r2SCAN+U gives Bi3CuO6 [P21] a magnetic moment per atom of 0.00 μB/atom.